Computed values

AlCuPd6 [P4/mmm] by r2SCAN => ρλ product along the least favorable axis 7.93 ×10⁻¹⁶ Ω m²
Y6Sb5Te [C2/m] by r²SCAN+rVV10 => ρλ product along the least favorable axis 41.3 ×10⁻¹⁶ Ω m²
AcSrK2O4 [P2/m] by r2SCAN => ρλ product along the least favorable axis 204 ×10⁻¹⁶ Ω m², charge-current spin polarization Pj -99 %
ScZr2Au [P4mm] by r2SCAN => ρλ product along the least favorable axis 22.1 ×10⁻¹⁶ Ω m², charge-current spin polarization Pj -16 %
Zn4PdMg5 [P4/mmm] by r2SCAN => ρλ product along the least favorable axis 12.4 ×10⁻¹⁶ Ω m²
Tc2InBa3O9 [P63/mmc] by r2SCAN => ρλ product along the least favorable axis 863 ×10⁻¹⁶ Ω m²
Ir2ZrHfCa [I-4m2] by r2SCAN => ρλ product along the least favorable axis 20.2 ×10⁻¹⁶ Ω m²
CuRh2Ni7 [P-1] by r2SCAN => ρλ product along the least favorable axis 13.3 ×10⁻¹⁶ Ω m², charge-current spin polarization Pj 49 %
Ag2RhY3 [Cmmm] by r2SCAN => ρλ product along the least favorable axis 15.3 ×10⁻¹⁶ Ω m²
AuY7Se5 [Cmcm] by r²SCAN+rVV10 => ρλ product along the least favorable axis 38.4 ×10⁻¹⁶ Ω m²
Ag3MgLa2 [P-3m1] by r2SCAN => ρλ product along the least favorable axis 25.7 ×10⁻¹⁶ Ω m²
Ir4Sc5La [P4/mmm] by r2SCAN => ρλ product along the least favorable axis 101 ×10⁻¹⁶ Ω m²